Q: What does HSE give for TiPN$_{3}$ (space group No. 15)?
A: The electronic dielectric constant is 8.03, the optical index n is 2.83, the optical birefringence is 0.306, the optical reflectivity at photon energies below E$_{g}$ is 0.229 and the electronic dipole polarizability is 8.22 Å³ per formula unit.

Task: estimate the r2SCAN and r2SCAN+rVV10 result for SrCa$_{5}$Te$_{6}$ (space group No. 12).
Answer: electronic dielectric constant 5.84, ionic part of the relative permittivity 5.31, optical index n 2.42, optical birefringence 0.001, optical reflectivity at photon energies below E$_{g}$ 0.172 and electronic dipole polarizability 58.0 Å³ per formula unit